DFT results

When hexagonal NiPd (space group No. 187) is calculated with PET-OMat-S (machine-learned potential), the Hill-averaged shear modulus GH is 55.04 GPa, the VRH-averaged elastic modulus E is 149.7 GPa, the C11 is 258.7 GPa, the C12 is 142.6 GPa, the C13 is 130.2 GPa and the C33 is 286.3 GPa.